First-principles data

Q: What does DFT (PBEsol) give for the band of the wag of NH2 bonded to Hf and N (mixed with the bend of OH bonded to Hf and Si; one mode per cell) at the reacting site after the step O-HfCl3* + N2H4 → O-HfCl2(NHNH2)* + HCl (earlier: HfCl4 binds at O-H and loses Cl as HCl) on α-cristobalite SiO2(101) with 4.9 single silanols per nm² (1.6 nm² cell) (remark: not checked against measurements; another conformer than in r2SCAN+rVV10; the product may have lower forms; rough, from few k-points)?
A: The IR intensity per cell summed over both in-plane directions is 140 km/mol.

Task: estimate the r2SCAN molecular dynamics result for one impact of a neutral 25 eV F atom on bare (-111)-oriented monoclinic HfO2 surface (incident normal to the surface, aimed at a point 0.1 Å from the highest Hf atom, on a line 1.69 Å from O at the top and 0.10 Å from Hf 0.9 Å under the top, slab at 0 K, depths below the host's highest atom, with negative values above it) (remark: the pseudopotentials make the closest collision's repulsion too high; one trajectory, not a mean).
Answer: projectile d_NN (t = 23.9 fs) 1.77 Å, projectile d_NN (t = 28.7 fs) 2.34 Å, projectile d_NN (t = 33.6 fs) 2.74 Å and projectile d_NN (t = 38.7 fs) 3.18 Å

Q: What does DFT (r2SCAN) give for an H atom (neighbours In at 1.80 Å (which has 4 O); nearest O at 2.35 and 2.60 Å) at interstitial H (charge -1; as H on metal; nearest metals In at 1.8 Å, Ga at 2.2 Å, Ga at 2.5 Å, Ga at 2.7 Å and In at 2.8 Å) in amorphous In-Ga-Zn oxide (In:Ga:Zn = 1:4:1) (remark: such values missed their lab check, which had only other elements; a learned potential made the glass; usually not the lowest form at this charge; includes a lasting rearrangement of the glass)?
A: The ²H quadrupole coupling constant C_Q is 0.056 MHz and the quadrupolar asymmetry parameter η_Q is 0.17.

Task: estimate the HSE06 ΔSCF on r2SCAN+rVV10 geometries result for a C atom (in C2H5Zn; bonded to 2 H, C and Zn) of the adsorbed product of the step O-H* + ZnEt2 → O-ZnEt* + C2H6 on chlorinated α-phase Al2O3(0001) bearing 5.1 terminal chlorine (Cl) and 5.1 bridging OH groups per nm² (adsorption density 0.73 nm⁻²) (remark: its lab check passed, but had no case like this; the product may have lower forms).
Answer: C 1s core ionization energy (relative to the vacuum level of the surface with no adsorbate, calibrated using one experimental peak) 289.57 eV

Q: What does HSE06 ΔSCF on r2SCAN+rVV10 geometries give for an O atom (bonded to H and C, and to Zn of the surface; donating an H bond to S) of intact adsorbed MeOH on bare zinc-blende ZnS(110) (adsorption density 0.82 nm⁻²) (remark: its lab check passed, but had no case like this)?
A: The O 1s core ionization energy (relative to the vacuum level of the surface with no adsorbate, calibrated using one experimental peak) is 538.84 eV.

Task: estimate the RPBE on rescaled r2SCAN geometries result for interstitial I in Pd (space group Fm-3m) (most stable site, I taken from I2 gas) (remark: not checked against measurements; run without spin, though r2SCAN would give the crystal moments; the small cell strains the interstitial, raising its energy).
Answer: energy of solution ΔE_sol (ZPE not included) 4.13 eV and E_sol incl. r2SCAN ZPE 4.16 eV

Task: estimate the r2SCAN on r2SCAN+rVV10 geometries result for the reaction Zr-O + HBr → Zr-Br + H-O of one molecule with one Zr-O bond in amorphous ZrO2 network (at a typical 2.18 Å bond making Zr–O–Zr angles of 102° and 103°, target Zr bonded to 7 O, leaving O to 3 Zr) (remark: barely checked against measurements; a learned potential made the glass; other bonds change too; probably about 0.2 eV too low, to judge by coupled cluster on molecules; the search is unsure in glasses with a metal; the attacked bond doesn't fully break).
Answer: transition-state energy relative to the gas-phase molecule and pristine glass 4.69 eV and activation energy E_a from the lowest-energy pre-reaction state at the bond 0.15 eV

Task: estimate the HISS result for O in an interstitial position adjacent to Bi on a lattice site in Ge-I (net spin moment: 1 μB for charge 0, 0 μB for charge -1) (remark: one charge is never the lowest (negative U); the pair isn't bound at some charges; such values missed their lab check).
Answer: FWHM at 0 K of the luminescence from hole capture by a centre of charge -1 0.12 eV